Calculations on Ti incorporated on the Hf sublattice adjacent to an O vacancy defect in monoclinic hafnia [P2_1/c, no. 14] (charge -2, spin 1, on the O site with 4 Hf at a mean 2.20 Å, about C1 symmetry, nucleus: Hf with 7 O at 2.04 to 2.27 Å, 3.37 Å from the atom with the most spin) with hybrid DFT (HSE06) (remark: hardly checked against measurements for such a metal; the isotropic part lacks core polarization) yield a ¹⁷⁷Hf isotropic hyperfine parameter a_iso of 3.39 MHz and an axial part (A∥ − A_iso)/2 of the ¹⁷⁷Hf hyperfine tensor of -0.15 MHz.